Calculated properties

r2SCAN+U gives CaNiH₃BP₂O₁₀ in C2/c a magnetic moment of 0.0 μB per atom.
r2SCAN+U gives Ti3V5O16 in Cm a magnetic moment of 0.2 μB per atom.
r2SCAN predicts that RuOF₃ in P2₁2₁2₁ has a magnetic moment of 0.0 μB per atom.
r2SCAN+U predicts that Y2BiFeO7 in Imma has a magnetic moment of 0.0 μB per atom.